Computed values

* YSc2HfP4 [P2/m]: r2SCAN 400–700 nm absorption cross section per volume of a sphere in water in the small-particle limit 12 μm²/μm³, 700–1350 nm absorption cross section per volume of a sphere in water in the small-particle limit 9.3 μm²/μm³
* LaPdGe [No. 187]: r2SCAN 400–700 nm absorption cross section per volume of a sphere in water in the small-particle limit 18 μm²/μm³, 700–1350 nm absorption cross section per volume of a sphere in water in the small-particle limit 7.3 μm²/μm³
* Y2CuAl3 [No. 156]: r2SCAN 400–700 nm absorption cross section per volume of a sphere in water in the small-particle limit 16 μm²/μm³, 700–1350 nm absorption cross section per volume of a sphere in water in the small-particle limit 5.2 μm²/μm³
* SrYPd4 [No. 216]: r2SCAN 400–700 nm absorption cross section per volume of a sphere in water in the small-particle limit 17 μm²/μm³, 700–1350 nm absorption cross section per volume of a sphere in water in the small-particle limit 4.8 μm²/μm³
* TaNbGe2As2 [No. 99]: r2SCAN 400–700 nm absorption cross section per volume of a sphere in water in the small-particle limit 6.5 μm²/μm³, 700–1350 nm absorption cross section per volume of a sphere in water in the small-particle limit 3.3 μm²/μm³
* RbPaPo3 [P63/mmc]: r²SCAN+rVV10 400–700 nm absorption cross section per volume of a sphere in water in the small-particle limit 14 μm²/μm³, 700–1350 nm absorption cross section per volume of a sphere in water in the small-particle limit 4.1 μm²/μm³
* Sc4GaPSe2 [No. 10]: r2SCAN 400–700 nm absorption cross section per volume of a sphere in water in the small-particle limit 18 μm²/μm³, 700–1350 nm absorption cross section per volume of a sphere in water in the small-particle limit 8.4 μm²/μm³
* CaPt2Al3 [No. 12]: r2SCAN 400–700 nm absorption cross section per volume of a sphere in water in the small-particle limit 29 μm²/μm³, 700–1350 nm absorption cross section per volume of a sphere in water in the small-particle limit 4.0 μm²/μm³